Q: What does PBE+D4 give for wurtzite AlN [P6_3mc, No. 186] (remark: doubtful: it includes the strain energy of another functional's geometry)?
A: The E_form is -1.56 eV per atom.
Experiment gives it a formation enthalpy of -76.1 kcal/mol (298 K, dissociation pressure).